With rev-vdW-DF2, we obtain for one Nb atom on free-standing monolayer 1H-TaS2 with one Ta vacancy (where it lands) a Bader charge of Nb of 1.55 e, a Hirshfeld moment of Nb of 0.00 μB, a net spin moment of 0 μB, a shortest Nb-S distance of 2.49 Å and a shortest Nb-Ta distance of 3.28 Å. With rev-vdW-DF2, we obtain for single Nb atom on S-deficient freestanding monolayer 1H-NbS2, one S atom removed from the top surface (initial adsorption site, atom arriving from below) a Bader charge of Nb of 1.22 e, a Hirshfeld moment of Nb of 0.00 μB, a net spin moment of 0 μB, a shortest Nb-S distance of 2.27 Å and a shortest Nb-Nb distance of 2.93 Å.